Simulation summary

According to r2SCAN, Ir substituting for Si at an undissociated screw dislocation in silicon (Si) [No. 227] (Burgers vector 1/2⟨110⟩, line along ⟨110⟩, core structure: glide set, reconstructed with a double period, one defect per 15.4 Å of line) (remark: this method missed its lab check) has a segregation energy to the dislocation with E_F at VBM + 0.21 eV, sign chosen so that positive means attraction of 0.47 eV and a segregation energy to the dislocation with E_F at VBM + 0.57 eV, sign chosen so that positive means attraction of 1.06 eV. According to dielectric-dependent r2SCAN hybrid on r2SCAN geometries, Bi substituting for As at an undissociated screw dislocation in gallium arsenide (GaAs) [No. 216] (Burgers vector 1/2⟨110⟩, line along ⟨110⟩, core structure: glide set, reconstructed with a double period, one defect per 16.0 Å of line) (remark: the same calculation in r2SCAN missed its lab check in Si) has a defect–dislocation binding energy for q = 0, positive for attraction of 0.53 eV.